Calculated properties

When the recoil ejection of GaF from the surface of reconstructed amorphous InGaZnO4 with OH, then OH replaced by F at 6.9 per nm² (kick along the outward normal to the group GaF as a whole with ligands that it shared with its neighbours, which has 3 Ga-O, 1 Ga-F and 1 F-In bonds to the surface and whose Ga lies 1.70 Å below the highest atom, 1.16 nm² cell at 0 K, one trajectory after a recoil of 14.17 eV, the departing fragment being the kicked atoms with any ligands that hung on them, less any that have broken away) is calculated with r2SCAN molecular dynamics (remark: a learned potential made the glass), the local magnetic moment of the ejected fragment (atomic spheres) at 96.14 fs is 0.00 μB, the local magnetic moment of the ejected fragment (atomic spheres) at 120.14 fs is 0.00 μB, the local magnetic moment of the ejected fragment (atomic spheres) at 146.6 fs is 0.00 μB, the local magnetic moment of the ejected fragment (atomic spheres) at 180.91 fs is 0.00 μB, the local magnetic moment of the ejected fragment (atomic spheres) at 218.61 fs is 0.00 μB and the local magnetic moment of the ejected fragment (atomic spheres) at 260.04 fs is 0.00 μB.